First-principles data

| Crystal | Space group | Case | Functional | Remark | ΔEf(q = -2) with the Fermi energy at the VBM [eV] |
|---|---|---|---|---|---|
| Zn4SeS3 | P-43m, #215 | Ir dopant on a Zn site, ordered structure, atoms exchanged with the bulk elements | DFT-HSE06 | a hybrid suits this metal reservoir poorly; not checked against measurements | 8.72 |